Calculated properties

* Zn0.125Mg0.875Se0.5625Te0.4375/CdSe (substrate: ZnTe(110)): HSE06 + spin-orbit coupling conduction band step from Zn0.125Mg0.875Se0.5625Te0.4375 to CdSe -1.244 eV, valence band step from CdSe to Zn0.125Mg0.875Se0.5625Te0.4375 -0.104 eV, calculated band gap Eg of Zn0.125Mg0.875Se0.5625Te0.4375 2.729 eV, calculated band gap Eg of CdSe 1.382 eV
* AlGaN (Al fraction 0.375)/InAlN (In fraction 0.125) (substrate: GaN(10−10)): HSE06 + spin-orbit coupling conduction band step from Al0.375Ga0.625N to In0.125Al0.875N 0.152 eV, calculated band gap Eg of Al0.375Ga0.625N 3.818 eV, calculated band gap Eg of In0.125Al0.875N 4.139 eV
* CdTe/ZnMgTe (Zn fraction 0.0625) (substrate: CdTe(001)): HSE06 + spin-orbit coupling conduction band step from CdTe to Zn0.0625Mg0.9375Te 0.936 eV, valence band step from Zn0.0625Mg0.9375Te to CdTe 0.608 eV, calculated band gap Eg of CdTe 1.266 eV, calculated band gap Eg of Zn0.0625Mg0.9375Te 2.811 eV
* NaTaO3/AgTa0.5Sb0.5O3 (substrate: NaTaO3(001)): a dielectric-dependent hybrid + spin-orbit coupling (remark: this method failed a lab check: barrier for electrons) conduction band step from NaTaO3 to AgTa0.5Sb0.5O3 0.044 eV
* SiSn (Sn fraction 0.09375)/SiGe (Ge fraction 0.125) (substrate: Si0.75Ge0.25(001)): HSE06 + spin-orbit coupling conduction band step from Si0.90625Sn0.09375 to Si0.875Ge0.125 -0.030 eV, valence band step from Si0.875Ge0.125 to Si0.90625Sn0.09375 0.209 eV, calculated band gap Eg of Si0.90625Sn0.09375 0.818 eV, calculated band gap Eg of Si0.875Ge0.125 0.997 eV
* AlAsP (P fraction 0.125)/GaAs (substrate: AlAs(001)): HSE06 + spin-orbit coupling conduction band step from AlAs0.875P0.125 to GaAs -0.044 eV, valence band step from GaAs to AlAs0.875P0.125 -0.636 eV, calculated band gap Eg of AlAs0.875P0.125 1.951 eV, calculated band gap Eg of GaAs 1.271 eV
* Si0.9375Ge0.03125Sn0.03125/Ge (substrate: Ge(110)): HSE06 + spin-orbit coupling conduction band step from Si0.9375Ge0.03125Sn0.03125 to Ge 0.406 eV, valence band step from Ge to Si0.9375Ge0.03125Sn0.03125 -0.492 eV, calculated band gap Eg of Si0.9375Ge0.03125Sn0.03125 0.802 eV, calculated band gap Eg of Ge 0.716 eV
* AlGaSb (Al fraction 0.1875)/InAs (substrate: InAs(001)): HSE06 + spin-orbit coupling conduction band step from Al0.1875Ga0.8125Sb to InAs -1.035 eV, valence band step from InAs to Al0.1875Ga0.8125Sb 0.525 eV, calculated band gap Eg of Al0.1875Ga0.8125Sb 0.810 eV, calculated band gap Eg of InAs 0.300 eV
* YScO3/Ba0.5Sr0.5GeO3 (substrate: SrTiO3(001)): a dielectric-dependent hybrid + spin-orbit coupling (remark: this method failed a lab check: barrier for electrons) conduction band step from YScO3 to Ba0.5Sr0.5GeO3 -5.192 eV
* Hg0.125Mg0.875S0.1875Se0.5Te0.3125/CdSe (substrate: ZnTe(001)): HSE06 + spin-orbit coupling conduction band step from Hg0.125Mg0.875S0.1875Se0.5Te0.3125 to CdSe -0.692 eV, valence band step from CdSe to Hg0.125Mg0.875S0.1875Se0.5Te0.3125 -0.108 eV, calculated band gap Eg of Hg0.125Mg0.875S0.1875Se0.5Te0.3125 2.181 eV, calculated band gap Eg of CdSe 1.381 eV
* In0.25Al0.125Ga0.625As/Al0.5Ga0.5As0.9375P0.0625 on GaAs(001): HSE06 + spin-orbit coupling conduction band step from In0.25Al0.125Ga0.625As to Al0.5Ga0.5As0.9375P0.0625 0.454 eV, valence band step from Al0.5Ga0.5As0.9375P0.0625 to In0.25Al0.125Ga0.625As 0.342 eV, calculated band gap Eg of In0.25Al0.125Ga0.625As 1.155 eV, calculated band gap Eg of Al0.5Ga0.5As0.9375P0.0625 1.951 eV
* CdS0.625Te0.375/Zn0.5Cd0.5S0.125Se0.125Te0.75 on ZnTe(001): HSE06 + spin-orbit coupling conduction band step from CdS0.625Te0.375 to Zn0.5Cd0.5S0.125Se0.125Te0.75 0.503 eV, valence band step from Zn0.5Cd0.5S0.125Se0.125Te0.75 to CdS0.625Te0.375 -0.337 eV, calculated band gap Eg of CdS0.625Te0.375 1.284 eV, calculated band gap Eg of Zn0.5Cd0.5S0.125Se0.125Te0.75 1.451 eV
* In0.375Ga0.625As0.5P0.5/In0.375Al0.625As0.8125P0.1875 (substrate: InP(001)): HSE06 + spin-orbit coupling conduction band step from In0.375Ga0.625As0.5P0.5 to In0.375Al0.625As0.8125P0.1875 0.483 eV, valence band step from In0.375Al0.625As0.8125P0.1875 to In0.375Ga0.625As0.5P0.5 0.264 eV, calculated band gap Eg of In0.375Ga0.625As0.5P0.5 0.977 eV, calculated band gap Eg of In0.375Al0.625As0.8125P0.1875 1.724 eV
* KNbO3/BiGa0.25Sc0.75O3 (substrate: SrTiO3(001)): a dielectric-dependent hybrid + spin-orbit coupling (remark: this method failed a lab check: barrier for electrons) conduction band step from KNbO3 to BiGa0.25Sc0.75O3 1.492 eV
* Ba0.5Pb0.5SnO3/Ba0.5Ca0.5SnO3 (substrate: Ba0.5Ca0.5SnO3(001)): a dielectric-dependent hybrid + spin-orbit coupling (remark: this method failed a lab check: barrier for electrons) conduction band step from Ba0.5Pb0.5SnO3 to Ba0.5Ca0.5SnO3 0.210 eV
* LaScO3/AgTaO3 on KNbO3(001): a dielectric-dependent hybrid + spin-orbit coupling (remark: this method failed a lab check: barrier for electrons) conduction band step from LaScO3 to AgTaO3 -2.326 eV
* AlGaAs (Al fraction 0.4375)/AlAsP (P fraction 0.1875) (substrate: Al0.4375Ga0.5625As(001)): HSE06 + spin-orbit coupling conduction band step from Al0.4375Ga0.5625As to AlAs0.8125P0.1875 -0.350 eV, valence band step from AlAs0.8125P0.1875 to Al0.4375Ga0.5625As 0.391 eV, calculated band gap Eg of Al0.4375Ga0.5625As 1.910 eV, calculated band gap Eg of AlAs0.8125P0.1875 1.951 eV
* MgS0.1875Se0.8125/CdS on InP(001): HSE06 + spin-orbit coupling conduction band step from MgS0.1875Se0.8125 to CdS -1.242 eV, valence band step from CdS to MgS0.1875Se0.8125 -0.272 eV, calculated band gap Eg of MgS0.1875Se0.8125 3.606 eV, calculated band gap Eg of CdS 2.092 eV
* Zn0.1875Cd0.8125S0.0625Te0.9375/MgSe0.1875Te0.8125 on MgSe0.1875Te0.8125(001): HSE06 + spin-orbit coupling conduction band step from Zn0.1875Cd0.8125S0.0625Te0.9375 to MgSe0.1875Te0.8125 0.846 eV, valence band step from MgSe0.1875Te0.8125 to Zn0.1875Cd0.8125S0.0625Te0.9375 0.765 eV, calculated band gap Eg of Zn0.1875Cd0.8125S0.0625Te0.9375 1.269 eV, calculated band gap Eg of MgSe0.1875Te0.8125 2.880 eV
* β-(Al0.25Ga0.75)2O3/β-(Al0.625Ga0.375)2O3 (substrate: β-(Al0.25Ga0.75)2O3(010)): a dielectric-dependent hybrid + spin-orbit coupling conduction band step from β-(Al0.25Ga0.75)2O3 to β-(Al0.625Ga0.375)2O3 0.826 eV, calculated band gap Eg of β-(Al0.25Ga0.75)2O3 5.583 eV, calculated band gap Eg of β-(Al0.625Ga0.375)2O3 6.528 eV
* InGaAs (In fraction 0.4375)/InAsP (P fraction 0.8125) (substrate: InP(001)): HSE06 + spin-orbit coupling conduction band step from In0.4375Ga0.5625As to InAs0.1875P0.8125 0.208 eV, valence band step from InAs0.1875P0.8125 to In0.4375Ga0.5625As 0.331 eV, calculated band gap Eg of In0.4375Ga0.5625As 0.627 eV, calculated band gap Eg of InAs0.1875P0.8125 1.166 eV
* ZnS0.1875Se0.6875Te0.125/ZnSe (substrate: GaAs(001)): HSE06 + spin-orbit coupling conduction band step from ZnS0.1875Se0.6875Te0.125 to ZnSe -0.012 eV, valence band step from ZnSe to ZnS0.1875Se0.6875Te0.125 0.190 eV, calculated band gap Eg of ZnS0.1875Se0.6875Te0.125 2.141 eV, calculated band gap Eg of ZnSe 2.318 eV
* ZnS0.5625Se0.0625Te0.375/Zn0.5Mg0.5S0.4375Se0.5625 on GaAs(001): HSE06 + spin-orbit coupling conduction band step from ZnS0.5625Se0.0625Te0.375 to Zn0.5Mg0.5S0.4375Se0.5625 -0.029 eV, valence band step from Zn0.5Mg0.5S0.4375Se0.5625 to ZnS0.5625Se0.0625Te0.375 1.053 eV, calculated band gap Eg of ZnS0.5625Se0.0625Te0.375 2.158 eV, calculated band gap Eg of Zn0.5Mg0.5S0.4375Se0.5625 3.182 eV
* InAsSb (Sb fraction 0.9375)/HgMgTe (Hg fraction 0.25) (substrate: Hg0.25Mg0.75Te(110)): HSE06 + spin-orbit coupling (remark: a layer has next to no gap; this method failed a lab check: barrier for electrons) conduction band step from InAs0.0625Sb0.9375 to Hg0.25Mg0.75Te 0.686 eV